Calculated properties

formula & theory & remark & result \\
\hline
the reaction CH3NC* → CH2NC* + H* on Ir(111) & harmonic transition-state theory on rev-vdW-DF2 & this method missed its lab check on barriers & log10 of the forward rate constant in s⁻¹ (200 °C) 4.2; log10 of the forward rate constant in s⁻¹ (300 °C) 5.3; log10 of the forward rate constant in s⁻¹ (400 °C) 6.0; log10 of the backward rate constant in s⁻¹ (300 °C, per site at unit coverages) 6.7 \\
bond scission of adsorbed CH$_3$CNHCH that gives CH$_3$CNHC* and H* on ruthenium (10$\bar{1}$5) & harmonic transition-state theory on r2SCAN+rVV10//rev-vdW-DF2 & the same calculation in rev-vdW-DF2 missed its lab check on barriers & log10 of the forward rate constant in s⁻¹ (200 °C) 9.7; log10 of the forward rate constant in s⁻¹ (300 °C) 10.3; log10 of the forward rate constant in s⁻¹ (400 °C) 10.7; log10 of the backward rate constant in s⁻¹ (300 °C, per site at unit coverages) 2.2 \\
SiCl$_2$OH* → SiCl$_2$* + OH* on Si-terminated tetragonal MoSi$_2$(112) & harmonic transition-state theory on optB88-vdW//rev-vdW-DF2 & the same calculation in rev-vdW-DF2 missed its lab check on barriers & log10 of the forward rate constant in s⁻¹ (200 °C) 12.3; log10 of the forward rate constant in s⁻¹ (300 °C) 12.4; log10 of the forward rate constant in s⁻¹ (400 °C) 12.5; log10 of the backward rate constant in s⁻¹ (300 °C, per site at unit coverages) 10.3 \\
reaction C6H6* → CHCHCHCHCHCH* on Mo(110) & harmonic transition-state theory on rev-vdW-DF2 & this method missed its lab check on barriers & log10 of the forward rate constant in s⁻¹ (200 °C) 2.4; log10 of the forward rate constant in s⁻¹ (300 °C) 4.2; log10 of the forward rate constant in s⁻¹ (400 °C) 5.5; log10 of the backward rate constant in s⁻¹ (300 °C) 1.7; log10 of the reaction probability per collision from the gas (300 °C) 0.0 \\